[DFT (PBE)] NiCoMn₂ (Pmmm), P = 12 GPa: net moment = 0.0 μB per atom